DFT results

- SrZn2 in Imma, r2SCAN structure, axes a < c < b: r²SCAN + Boltzmann transport with a constant mean free path (remark: this method missed its lab check; a component's sign depends on the scattering that is assumed; the bands' parts of the mean Hall coefficient nearly cancel, so unequal scattering could change even its sign) ordinary weak-field Hall coefficient at 295 K (negative if electron-like) (field along a) -2.15 ×10⁻¹⁰ m³/C, ordinary weak-field Hall coefficient at 295 K (negative if electron-like) (field along b) -0.424 ×10⁻¹⁰ m³/C, ordinary weak-field Hall coefficient at 295 K (negative if electron-like) (field along c) 2.59 ×10⁻¹⁰ m³/C, ordinary weak-field Hall coefficient at 295 K (negative if electron-like) (averaged over directions) 0.005 ×10⁻¹⁰ m³/C
- wurtzite-structure (B4) CoO(0001) with 5.7 bridging OH per nm², standing in for the native oxide of cobalt, (cyclopentadienyl)trimethoxohafnium adsorbed, 1.40 nm² cell: r²SCAN+rVV10 (remark: not checked against measurements; includes a rearrangement of the surface) molecular adsorption energy (negative if bound) -2.25 eV
- copper (111) surface, bare before adsorption, with 6.1 × 10¹⁴ I atoms/cm² adsorbed, removal of one surface atom as CuI(g), 0.66 nm² cell: r²SCAN+rVV10 (remark: not checked against measurements; an upper bound) removal energy (at the easiest site found, with any ligands taken from the surface) 4.79 eV
- non-crystalline Si3N4 with 4.3 surface NH2 and 4.3 surface NH per square nanometer, reaction [C2H2N3]* + MoCl5 → Cl* + [C2H2N3]MoCl4 at a full inhibitor layer of 1,2,4-triazole (bound by triazole + NH2* → C2H2N3* + NH3; 3.4 per nm²), 1.16 nm² cell, gas at 10 Pa: transition-state theory on HSE06-D3(BJ)//r²SCAN+rVV10 (remark: not checked against measurements; from a constrained structure, not a true saddle; its edge-sharing tetrahedra may be unusually reactive; one patch of a glass that a learned potential made; the slab has a lower form; with estimated vibrations) log10 of the net rate per site in s⁻¹, ignoring competing reactions (250 °C) -12.2, log10 of the net rate per site in s⁻¹, ignoring competing reactions (400 °C) -9.8, log10 of the net rate per site in s⁻¹, ignoring competing reactions (550 °C) -8.4
- clean (110) surface of RuAl, Hf atom (bonded to 4 Cl, and to Al of the surface) of intact adsorbed HfCl4, coverage 1.00 per nm²: r²SCAN+rVV10 (remark: at best metastable, as a reacted form is lower) bond length Hf-Cl 2.46 Å, bond length Hf-Al (to the surface) 2.57 Å, height above the adsorbate-free surface's top heavy atom 2.2 Å
- a-SiO2 slab with 4.1 surface OH per nm², tetrakis(ethylmethylamido)hafnium adsorbed on a full inhibitor layer of acetic acid (bound by AcOH + OH* → C2H3O2* + H2O; 3.4 per nm²), less one molecule per cell,, 1.45 nm² cell, gas at 10 Pa: transition-state theory on HSE06-D3(BJ)//r²SCAN+rVV10 (remark: not checked against measurements; one patch of a glass that a learned potential made; the slab has a lower form; with estimated vibrations) log10 of the equilibrium fractional coverage by the intact molecule, ignoring reactions (250 °C) -13.3
- zinc-blende GaP in F-43m, interstitial Zn, charge +2, no free-carrier scattering, 1e20 defects/cm³: r²SCAN + T-matrix and Boltzmann transport (remark: this method missed its lab check on dopants that give free carriers; the defect's scattering is probably a little low) mean phonon-defect scattering rate (0.5 THz) 0.012 ns⁻¹, mean phonon-defect scattering rate (1 THz) 0.29 ns⁻¹, mean phonon-defect scattering rate (1.5 THz) 3.2 ns⁻¹, mean phonon-defect scattering rate (2 THz) 42 ns⁻¹, mean phonon-defect scattering rate (3 THz) 76 ns⁻¹
- bixbyite diindium trioxide, gallium at an interstitial site (Ga_i), in the lowest form on its migration path: PBEsol (remark: a rival form or path lies close; not checked against measurements) lowest principal value of the elastic dipole (positive if it expands the crystal) (charge +3, Fermi level at the valence band top) 19.6 eV, middle principal value of the elastic dipole (positive if it expands the crystal) (charge +3, Fermi level at the valence band top) 22.3 eV, highest principal value of the elastic dipole (positive if it expands the crystal) (charge +3, Fermi level at the valence band top) 25.5 eV
- Mo(110) clean surface, reaction NH2* → NH* + H* (ligand's decomposition on a metal; following NH3 → NH2* + H), 1.12 nm² cell: r²SCAN+rVV10 zero-point correction to the activation barrier -0.20 eV, zero-point correction to the reaction energy -0.15 eV
- wurtzite AlN co-doped with Zn (8.33% of cation sites) and Zr (8.33% of cation sites), (0001) film at +1% biaxial strain, one quasi-random Al40Zn4Zr4N48 cell, single domain: r²SCAN+rVV10 (remark: this method missed its lab check) piezoelectric constant d33,f of a clamped film (along its normal) 6.69 pm/V
- F_i in low-density a-InGaZnO4 (ρ = 5.24 g/cm³), at a site where it rests at charge -1 as a fluoride ion, with F bonded to In at 2.27 Å, In at 2.29 Å, In at 2.32 Å, Fermi level at the conduction band minimum, against ½F2: HSE06 (relaxed in HSE06) (remark: a learned potential made the glass; not checked against measurements; one site in one model) formation energy (charge -1) -3.25 eV
- gas-phase dissociative ionization e⁻ + BMe2(OSiH3) → BMe2⁺ + SiH3O + 2 e⁻: ωB97M-V//ωB97X-D3(BJ) (remark: not checked against measurements) thermochemical threshold energy at 0 K 12.32 eV
- (001)-oriented SrIrO3/P4mm-PbZr0.5Ti0.5O3/SrIrO3 heterostructure with SrO-terminated electrodes under short-circuit boundary conditions, 17 cation planes thick, ending in (Zr,Ti)O2, ordered alloy, cubic perovskite SrIrO3 strained to fit the film, abrupt single-domain model: LDA on r²SCAN+rVV10 geometries (remark: not checked against measurements; sensitive to spin; a band edge is near the Fermi level in r2SCAN+rVV10, so carriers may spill into the film) out-of-plane electric field in the film (negative if it opposes the polarization) -5.7 MV/cm
- dissociation of an isolated PtCl2 molecule into PtCl and Cl⁻ upon capture of a free electron: CCSD(T)//ωB97X-D3(BJ) (remark: not checked against measurements) thermochemical threshold energy at 0 K 0.03 eV
- reaction Ru(PhEt)* + O* → Ru(cyclo[C(CH2CH2)CHCHCHCHCH])* + OH* on Ru(10-15), PhEt: ethylbenzene: RPBE//rev-vdW-DF2 (remark: this method puts whole depositions too far uphill) reaction energy (each species adsorbed separately) -0.02 eV
- CH2NH adsorbed on the Al-terminated Al3Ta(110) surface: optB88-vdW//rev-vdW-DF2 (remark: the same calculation in rev-vdW-DF2 missed its lab check) adsorption energy (negative if bound) -1.58 eV, formation energy (against CH4(g), NH3(g) and H2(g)) 0.76 eV
- amorphous Al2O3 with 7.2 OH per nm², surface Al atom (bonded to 4 O, and to Si of the adsorbate; 1.6 Å below the adsorbate-free surface's top heavy atom) beside reacted SiCl2 (turned into Cl2HOSi (with OH from the slab, on Al)), coverage 0.90 per nm²: PBEsol ΔSCF on r²SCAN+rVV10 geometries (remark: its lab check passed, but had no case like this; one small patch, and a learned potential made the glass; the surface is metastable, as it has a lower form; other products may be lower) core-level Al 2p3/2 binding-energy shift (relative to the substrate's own line) -0.18 eV
- hafnium zirconate in Pc, no. 7, gallium-hydrogen pair (Ga_Hf–H_i), polar orthorhombic phase, Hf and Zr in alternate (001) planes, charge 0, atom: O with 1 H at 0.98 Å, 1 Ga at 2.04 Å, 1 Hf at 2.36 Å and 1 Zr at 2.38 Å, 1.0 Å from the defect: r2SCAN Bader charge of O (ground state) -1.35 e, change in the Bader charge of O (from the perfect crystal) -0.02 e
- initially clean Si(100)-p(2×2) (asymmetric dimers) with 8.5 F/nm² added, recoil ejection of SiF2 from the surface, kick along the outward normal to the group SiF2 as a whole, which has 2 Si-Si bonds to the surface and whose Si lies 1.49 Å below the highest atom, 1.18 nm² cell at 0 K, one trajectory after a recoil of 5.12 eV: r²SCAN molecular dynamics (remark: may be off, as the trajectory didn't conserve energy well) gain in potential energy (at 543.79 fs) 4.62 eV
- isolated neutral Ca–Ba atom pair, lowest electronic state found, relative to the separate atoms: scalar-relativistic CCSD(T) (remark: not checked against measurements) interaction energy (0.4 Å apart) 3464.5 eV, interaction energy (0.45 Å apart) 2532.3 eV, interaction energy (0.5 Å apart) 1884.8 eV, interaction energy (0.7 Å apart) 639.7 eV, interaction energy (0.8 Å apart) 414.0 eV, interaction energy (0.9 Å apart) 281.2 eV
- oxygen interstitial defect in a-In-Ga-O, In/Ga = 3/1, at a site where it rests at charge 0 as a peroxide ion, with O bonded to In at 2.18 Å, In at 2.20 Å, In at 2.37 Å, and O bonded to Ga at 2.14 Å, In at 2.19 Å: r2SCAN (remark: a learned potential made the glass; not checked against measurements, and a related check on crystals missed; a single hole may be bound too weakly; one site in one model) effective correlation energy U -1.14 eV
- free-standing rhombohedral (R3) HfO2(111) slab with 5 cation layers, indexed on a 5.1 × 5.1 × 5.1 Å cell, with 4 H2O taken up on each face per 44 Å² cell, faces named by its polarization as cut: r²SCAN+rVV10 (remark: not checked against measurements; the lowest empty level may be a vacuum state; the film left that phase as it relaxed, and what it became depends on the search; some molecules are loosely bound and turn easily; sensitive to the arrangement of H; the k-mesh can miss a band edge) electron affinity (polarization's positive face) 1.97 eV, electron affinity (polarization's negative face) 0.50 eV, calculated band gap (counting any surface states) 5.05 eV
- hydrolytic Si–O cleavage facilitated by aqueous F⁻ in a Si(OH)3-OSi(OH)3 cluster representing SiO2, 3 further explicit waters, etchant at 1 mol/L, associative path: PBE0-D3(BJ)/SMD//B3LYP-D4 (remark: this method missed its lab check; the change with temperature is unreliable) log10 of the Eyring rate per bond in s⁻¹ (80 °C, 1 mol/L of etchant) 2.1
- Te:Hf0.5Zr0.5O2 in the non-polar Pbcn phase, 6.25% Te on cation sites, stress-free, one quasi-random Hf15Zr15Te2O64 cell: r²SCAN+rVV10 volume per cation site 36.90 Å³
- zinc blende Al0.67Sc0.33N doped with 2.08% B on the cation sites, stress-free, one quasi-random Al31Sc16BN48 cell: r²SCAN+rVV10 effective coordination number of N 3.7, mean bond length of N 1.934 Å
- the gas-phase reaction SiH3(StBu) → SiH3(SH) + Me2C=CH2: CCSD(T)//PBE0-D3(BJ) (remark: not checked against measurements) reaction enthalpy at 298 K 73.6 kJ/mol
- elementary step Al(CH2CHCH2)Cl* → Al(CH2CHCH2)* + Cl* at the Al/Ir-terminated (110) surface of IrAl: r²SCAN+rVV10//rev-vdW-DF2 (remark: this method puts whole depositions too far uphill) reaction energy (each species adsorbed separately) 0.80 eV
- non-crystalline In–Ga–Zn oxide with [In]:[Ga]:[Zn] = 3:1:2, O atom (bonded to 1 In, 1 Ga and 2 Zn; 3.94 Å from the defect) at an O vacancy holding one H (charge -1; as H on metal; the missing O was bonded to 4 In; nearest metals In at 1.9 Å, In at 2.0 Å, In at 2.3 Å, In at 2.3 Å and Ga at 3.5 Å): r2SCAN (remark: such values missed their lab check; a learned potential made the glass; metals trap two of the electrons, and in HSE06 such forms are almost never as stable as charge +1) quadrupole coupling C_Q of ¹⁷O -2.45 MHz, field-gradient asymmetry η 0.10
- SiMe3Cl adsorbed on bare β-Ga2O3(010), coverage 0.73 per nm², intact: r²SCAN+rVV10 (remark: the surface is metastable, as it has a lower form; at best metastable, as a reacted form is lower in r2SCAN+rVV10) deformation energy of the surface 0.19 eV, deformation energy of the adsorbate 0.11 eV, interaction energy of the deformed adsorbate and surface -1.46 eV, nonlocal dispersion term of the adsorption energy -0.39 eV
- clean Si0.25Ge0.75(001)-(2×1), reaction Si2H6(g) → Si2H5* + H* (dissociative adsorption) at the two atoms of one dimer (bare Si and bare Si), 2.51 nm² cell: rev-vdW-DF2//r²SCAN+rVV10 (remark: not checked against measurements; one random arrangement of the alloy) adsorption energy before reaction (negative if bound) -0.43 eV, reaction energy (from the separated reactants to the product) -2.17 eV
- Rh(C2H4)2(acac)/Si2H6 thermal ALD process for Rh on Rh(111), doses: 10 Pa for 2 s then 100 Pa for 10 s, with 5 s purges, acac: acetylacetonate: a mean-field microkinetic model on RPBE//rev-vdW-DF2 (worse than guessing on published processes) (remark: this model missed its lab check; the model has no sink for the precursor's carbon, so any that stays limits growth; saturation is unsure, as dense layers rebuild the surface; no growth of Rh, with solid RhSi favoured; that may be false, as this functional puts deposition too far uphill) net Rh growth per cycle (100 °C) 0.00 atoms/nm², net Rh growth per cycle (200 °C) 0.00 atoms/nm², net Rh growth per cycle (300 °C) 0.00 atoms/nm², net Rh growth per cycle (400 °C) 0.00 atoms/nm²
- SiF4 on chlorinated r-TiO2(110) with terminal and bridging Cl densities of 2.6 and 2.6 nm⁻², coverage 0.87 per nm², reacted: split into SiF3 (on O) and F (on Ti), 1 Si-F bond opened: r²SCAN+rVV10 (remark: not checked against measurements; depends on the slab's thickness; other products may be lower) reactive adsorption energy from the gas (negative if exothermic) -0.82 eV